Compound & Space group & System & Functional & Lowest optical phonon at the zone centre (negative if imaginary) [cm⁻¹] \\
\hline
cubic wolfram & #223 & under biaxial strain of +2.4% in the (110) plane & MACE-MPA-0 (machine-learned potential) & 63.71 \\
orthorhombic Hf$_{2}$AlSi$_{2}$ & #71 & under biaxial strain of +1.6% in the (010) plane & DFT (PBEsol) & 91.83 \\